DFT results

compound & space group & system & observed & method & remark & result \\
\hline
AgPtPS$_{2}$ & Cmc2$_{1}$ & - & - & HSE06+D3 & - & volume 18 Å³/atom \\
Bi$_{3}$SbSe$_{6}$(10$\bar{2}$) surface & P2$_{1}$/m & - & - & r²SCAN+rVV10 & - & ionization energy 5.4 eV \\
Y$_{2}$MgTe$_{4}$ & Fd$\bar{3}$m & - & - & hybrid DFT (HSE06) & - & volume 35 Å³/atom \\
CaZr$_{2}$Ir$_{2}$(001) surface & I4/mmm & - & - & DFT (r2SCAN) & - & surface energy 1.2 J/m2 \\
Ba3Al2Ge3 & Cmcm & - & - & r²SCAN+rVV10 & - & density 5.00 g/cm³; energy above competing phases 19 meV/atom; cohesive energy 3.90 eV/atom; states at Fermi level 0.21 per eV per atom \\
Mg$_{2}$CdSe$_{3}$ & Cc & - & - & hybrid DFT (HSE06) & - & volume 27 Å³/atom \\
ZnAlAsS & Pmm2 & - & - & DFT (r2SCAN) & - & bulk modulus 73 GPa \\
Y$_{3}$GaS$_{6}$ & Cmc2$_{1}$ & - & - & r²SCAN with independent particles and HSE06's gap, where absorption reaches 1 per μm & - & photon energy at which absorption reaches 1 per μm 3.31 eV \\
Fe$_{4}$CoSi(103) surface & P4/mmm & - & - & DFT (r2SCAN) & - & work function 4.8 eV \\
Zn2Si2As3P & C2 & - & - & DFT (r2SCAN) & - & net moment 0.0 μB/atom \\
HoBr$_{2}$F & P6$_{3}$/mmc & - & - & r²SCAN+rVV10 & - & volume 23 Å³/atom \\
Rb$_{2}$CoF$_{4}$ & I4/mmm & - & - & DFT (r2SCAN) & - & density 4.34 g/cm³; energy above competing phases -12 meV/atom; cohesive energy 4.08 eV/atom \\
MoAl$_{4}$ & Cm & - & density = 4.287 g/cm³ (X-ray) & DFT (r2SCAN) & - & density 4.28 g/cm³; energy above competing phases 44 meV/atom; cohesive energy 4.26 eV/atom; states at Fermi level 0.37 per eV per atom \\
beta-NaFeO2-type CdGeN$_{2}$ & - & - & - & r²SCAN, of the electrons alone, at long wavelengths & - & birefringence 0.039; refractive index 2.469 \\
WMnCa₂O₆ & P2₁/c & - & - & r²SCAN+U & - & bulk modulus 145 GPa \\
Mn$_{2}$InMo$_{3}$Se$_{8}$ & R$\bar{3}$m & - & - & DFT (r2SCAN) & without LO-TO splitting & top optical phonon 237 cm-1 \\
Fe$_{5}$Co$_{24}$(100) surface & I$\bar{4}$3m & - & - & DFT (r2SCAN) & - & surface energy 2.4 J/m2 \\
rocksalt YSb & Fm$\bar{3}$m & - & - & DFT (r2SCAN) & - & width of the hyperbolic range of photon energy 0.00 eV; chroma C* 1; lightness L* 69; redness a* 0.00; yellowness b* 1; least plasma energy over polarisations 2.12 eV \\
AuSb & Fm$\bar{3}$m & - & - & DFT (r2SCAN) & - & energy of formation 0.0 eV/atom \\
Cu2ZnSnS4 & I-4 & - & thermal conductivity = 4.72 W/(m K) (300 K) & DFT (r2SCAN) & - & lattice thermal conductivity along a at 300 K by the Boltzmann equation in r2SCAN 9.29 W/(m K); lattice thermal conductivity along b at 300 K by the Boltzmann equation in r2SCAN 9.29 W/(m K); lattice thermal conductivity along c at 300 K by the Boltzmann equation in r2SCAN 9.56 W/(m K); free path beyond which half of the heat is carried at 300 K by the Boltzmann equation in r2SCAN 204.2 nm; mean lattice thermal conductivity with one isotope of each element at 300 K by the Boltzmann equation in r2SCAN 9.48 W/(m K); share of the heat-carrying phonons' scattering that is by four-phonon collisions at 300 K by the Boltzmann equation in r2SCAN 18.0 % \\
KAlSb$_{4}$ & Pnma & gap: own, wavelength: 589, thickness: 500 & - & r²SCAN+rVV10 & - & computed height of the onset of absorption above the band gap 0.12 eV; computed Kane energy of the transition across the least direct gap 0.00 eV; refractive index at 589 nm 4.37; birefringence at 589 nm 0.901 \\
Heusler Ni$_{2}$MnSb(111) surface & Fm$\bar{3}$m & - & - & DFT-PBEsol & - & surface energy 1.4 J/m2 \\
MnFeGa$_{2}$ & Fm$\bar{3}$m & ISPIN = 1 & - & DFT (r2SCAN) & - & computed band gap 0.0 eV \\
Zr$_{8}$N$_{5}$ & P$\bar{4}$m2 & - & - & DFT (r2SCAN) & - & density 6.82 g/cm³; energy above competing phases 31 meV/atom; cohesive energy 6.87 eV/atom; states at Fermi level 0.44 per eV per atom \\